Computed values

GGA-PBE run on Pt₆FeMn (P4/mmm, no. 123), biaxially strained by +1% in the (001) plane finished: net spin moment = 1.10 Bohr magnetons per atom
DFT-LDA run on NiPdPtFe (Pmmm, no. 47), biaxially strained by -4.5% in the (010) plane finished: net spin moment = 1.09 Bohr magnetons per atom